Simulation summary

- Tl₂CO₃·H₂O in P1, No. 1: r²SCAN density 5.82 g/cm^3, energy above the lowest-energy combination of other phases 34 meV per atom, cohesive energy per atom 4.22 eV per atom
- Mg1 Mo1 O6 Ra2 in Fm-3m, No. 225: r²SCAN density 7.97 g/cm^3, cohesive energy per atom 5.52 eV per atom
- In1 K1 Mg1 Sb2 in Pmc2₁, No. 26: r2SCAN+rVV10 density 4.30 g/cm^3, energy above the lowest-energy combination of other phases 28 meV per atom, cohesive energy per atom 2.69 eV per atom
- lithium metaarsenate in R3c, No. 161: r²SCAN density 5.07 g/cm^3, cohesive energy per atom 4.16 eV per atom; vs experiment: LiAsO3 (C2/c): density 3.66 g/cm³ (single crystal, pycnometry)
- Pt4 Rb1 Sb2 in Cmmm, No. 65: r²SCAN density 11.07 g/cm^3, energy above the lowest-energy combination of other phases 19 meV per atom, cohesive energy per atom 4.47 eV per atom, electronic DOS g(EF) 0.41 per eV per atom
- Ge1 I1 Ir1 in Pca2₁, No. 29: GGA-PBE density 10.05 g/cm^3, cohesive energy per atom 4.23 eV per atom
- manganese(III) oxychloride in P2₁/m, No. 11: r2SCAN+U density 3.39 g/cm^3, energy above the lowest-energy combination of other phases 53 meV per atom
- Bi1 Cs2 F6 K1 in Fm-3m, No. 225: r²SCAN density 4.73 g/cm^3, energy above the lowest-energy combination of other phases -13 meV per atom, cohesive energy per atom 3.83 eV per atom